Computed values

* zinc-blende gallium phosphide in F-43m, cubic, Va_{Ga} defect, charge -1, spin 1, about C3v symmetry, nucleus: P with 3 Ga at 2.34 to 2.36 Å, with the most spin, mean of 3 alike: r²SCAN on HSE06 geometries Voronoi spin population of the atom 0.426 electrons
* elementary step CHCO* → CHC* + O* on O-covered Ru(0001) with 11.8 preadsorbed O atoms per nm², A = 1.02 nm²: harmonic transition-state theory on rev-vdW-DF2 (remark: this method missed its lab check on clean surfaces' barriers; an adsorbed state may be short-lived) log10(k_f/s⁻¹) at 200 °C -13.9, log10(k_f/s⁻¹) at 300 °C -9.5, log10(k_f/s⁻¹) at 400 °C -6.3
* amorphous InZnO_x (In/Zn = 1/2), O atom (bonded to 2 In and 2 Zn; 3.50 Å from the defect) at an O vacancy holding two H (charge +2; as one H on metal and a hydroxyl; the missing O was bonded to 2 In and 2 Zn; nearest metals Zn at 2.0 Å, In at 2.1 Å, In at 2.6 Å, Zn at 3.0 Å and Zn at 3.0 Å): HSE06 on r²SCAN geometries (remark: such values missed their lab check; a learned potential made the glass) ¹⁷O C_Q 6.53 MHz
* aqueous-phase [PO2(OH)2]−, tetrahedral configuration, multiplicity 1: ωB97M-V/SMD//B3LYP-D4 with no outer waters HOMO energy -10.178 eV, E(LUMO) (may correspond to a diffuse state) 0.927 eV, continuum solvation energy -311.0 kJ mol⁻¹, electric dipole moment with respect to the center of mass 6.64 D
* the reaction WCl6* → WCl5* + Cl* on Si-terminated tetragonal WSi2(112): r²SCAN+rVV10//rev-vdW-DF2 (remark: the same calculation in rev-vdW-DF2 missed its lab check; the barrier may be too low, as DFT didn't follow the whole path) forward barrier E_a,fwd, referenced to the adsorbed reactant 0.01 eV, transition-state energy referenced to the vapor-phase reactant -2.82 eV
* SbH(SiH3)⁻ formation by electron attachment to gas-phase SbH2(SiH3) with loss of a neutral hydrogen atom: B2GP-PLYP-D3(BJ)//ωB97X-D3(BJ) (remark: not checked against measurements) thermodynamic energy threshold E_thr at 0 K 1.03 eV
* Al adatom on Al/Y-terminated C15 Al2Y(110), non-reconstructed surface, lowest-γ termination: DFT-PBEsol (remark: not checked against measurements; this ideal face wouldn't be stable in equilibrium) effective formation energy (stoichiometric bulk reference, 300 °C) 0.04 eV
* otherwise bare Si(001)-2×1 surface with rebonded SB-type steps, reaction CH3* + H* → CH4(g) (recombinative desorption) at the two atoms of the upper terrace's last dimer (Si-CH3 and Ge-H), surface supercell of 4.73 nm²: RPBE//r²SCAN+rVV10 (remark: not checked against measurements; a structure isn't fully relaxed; its electronic state is in doubt; the steps were kept buckled, though a level form with spins is lower in some methods) energy change of reaction up to the adsorbed products 1.09 eV